Calculated properties

Formula & Case & Method & Remark & Result \\
\hline
low-density amorphous InGaZnO$_4$ (5.53 g/cm³) & O atom (bonded to 3 In at 2.04 to 2.11 Å), pristine structure from quench run 2 & HSE06 on r2SCAN geometries & such values missed their lab check; a learned potential made the glass & C_Q(¹⁷O) 5.32 MHz \\
a-In–Ga–Zn–O with cation ratio In:Ga:Zn = 4:2:3 & O atom (bonded to 2 In and 2 Ga; 3.57 Å from the defect) at an O vacancy holding two H (charge +2; as one H on metal and a hydroxyl; the missing O was bonded to 4 In; nearest metals In at 2.1 Å, In at 2.3 Å, In at 2.6 Å, In at 2.6 Å and In at 3.3 Å) & LAK on r2SCAN geometries & such values missed their lab check; a learned potential made the glass & C_Q(¹⁷O) 1.82 MHz \\
a-In–Ga–Zn–O with cation ratio In:Ga:Zn = 1:1:4 & O atom (bonded to 2 Ga and 1 Zn at 1.86 to 2.06 Å), pristine structure from quench run 1 & LAK on r2SCAN geometries & such values missed their lab check; a learned potential made the glass & C_Q(¹⁷O) 4.13 MHz \\
a-In–Ga–Zn–O with cation ratio In:Ga:Zn = 1:2:1 & O atom (bonded to 2 In and 2 Zn at 1.99 to 2.23 Å), pristine structure from quench run 3 & LAK on r2SCAN geometries & such values missed their lab check; a learned potential made the glass & C_Q(¹⁷O) -2.41 MHz \\
amorphous ternary oxide containing gallium and zinc in a mole ratio of 1 to 5 & O atom (bonded to 3 Zn; 3.39 Å from the defect) at an O vacancy holding two H (charge 0; as two H on metals; the missing O was bonded to 4 Zn; nearest metals Zn at 1.7 Å, Zn at 1.8 Å, Zn at 2.8 Å, Zn at 2.9 Å and Zn at 3.7 Å) & r²SCAN & such values missed their lab check; a learned potential made the glass & C_Q(¹⁷O) 2.60 MHz; η (EFG) 0.18 \\
a-In–Ga–Zn–O with cation ratio In:Ga:Zn = 3:1:2 & O atom (bonded to 3 In and 1 Zn; 3.30 Å from the defect) at interstitial H (charge +1; as a hydroxyl; nearest metals In at 2.6 Å, In at 2.7 Å, In at 2.8 Å, Ga at 2.8 Å and In at 2.9 Å) & HSE06 on r2SCAN geometries & such values missed their lab check; a learned potential made the glass & C_Q(¹⁷O) -1.08 MHz \\
a-In–Ga–Zn–O with cation ratio In:Ga:Zn = 1:3:2 & O atom (bonded to 2 Ga and 1 Zn; 3.25 Å from the defect) at an O vacancy (charge 0; the missing O was bonded to 3 Ga; nearest metals Ga at 1.4 Å, Ga at 1.7 Å, Ga at 2.1 Å, Ga at 3.5 Å and Ga at 3.5 Å) & r²SCAN & such values missed their lab check; a learned potential made the glass & C_Q(¹⁷O) 6.06 MHz; η (EFG) 0.66 \\
amorphous In-Ga oxide (In:Ga = 3:1) & O atom (bonded to 2 In and 1 Ga; to 3 In and 1 Ga without the defect; 1.84 Å from the defect) at interstitial H (charge +1; as a hydroxyl; nearest metals In at 2.4 Å, Ga at 2.7 Å, In at 2.7 Å, In at 2.8 Å and In at 2.9 Å) & r²SCAN & such values missed their lab check; a learned potential made the glass & C_Q(¹⁷O) -3.72 MHz; η (EFG) 0.77 \\
amorphous ternary oxide containing indium and gallium in a mole ratio of 1 to 1 & O atom (bonded to 2 In and 1 Ga; 2.91 Å from the defect) at an O vacancy holding two H (charge 0; as two H on metals; the missing O was bonded to 1 In and 2 Ga; nearest metals Ga at 1.9 Å, Ga at 2.0 Å, In at 2.2 Å, In at 3.5 Å and Ga at 3.7 Å) & HSE06 on r2SCAN geometries & such values missed their lab check; a learned potential made the glass & C_Q(¹⁷O) 4.01 MHz \\
a-In–Ga–Zn–O with cation ratio In:Ga:Zn = 2:2:1 & O atom (bonded to 1 In, 1 Ga and 2 Zn at 1.81 to 2.44 Å), pristine structure from quench run 6 & HSE06 on r2SCAN geometries & such values missed their lab check; a learned potential made the glass & C_Q(¹⁷O) 3.06 MHz \\
amorphous ternary oxide containing gallium and zinc in a mole ratio of 5 to 1 & O atom (bonded to 3 Ga at 1.85 to 1.97 Å) (the higher in coupling of 2 such), pristine structure from quench run 2 & HSE06 on r2SCAN geometries & such values missed their lab check; a learned potential made the glass & C_Q(¹⁷O) 6.25 MHz \\
amorphous ternary oxide containing indium and zinc in a mole ratio of 2 to 1 & O atom (bonded to 2 In and 2 Zn; 1.88 Å from the defect) at an O vacancy (charge +2; the missing O was bonded to 3 In and 1 Zn; nearest metals Zn at 1.9 Å, In at 2.1 Å, In at 2.4 Å, In at 2.9 Å and In at 3.3 Å) & r²SCAN & such values missed their lab check; a learned potential made the glass; includes a lasting rearrangement of the glass & C_Q(¹⁷O) 3.54 MHz; η (EFG) 0.55 \\